Computed values

Formula; Symmetry; System; Method; Remark; Total magnetic moment per atom [μB/atom]
Ba2FePbO6; Fm-3m; at 3 GPa; PBEsol; not the ground state; 0.4
trigonal Pt₅NiRh₄; P3m1; on the lattice of Rh4NiCu5; PBEsol; doubtful; 0.1